We ran MACE-MPA-0+D3(BJ) (machine-learned potential) on ordered Si0.25Ge0.75S2 in I-42m, #121 and found that its V/N is 21.7 Å³/atom.
We ran PBEsol on the (100) face of ScAuAg in P4/nmm, #129 (5.3 Å film) and found that its D(E) averaged from about 0.2 eV below to about 0.2 eV above E_F is 0.805 states/eV per atom.